Calculations on RuIr3GeSi3 (R3) with r2SCAN yield an average DOS within approximately ±0.2 eV of the Fermi level of 0.537 states/eV per atom.
With SevenNet-0 (machine-learned potential), we obtain for mercury titanate (R-3c) a ΔH_f of -1.88 eV atom⁻¹.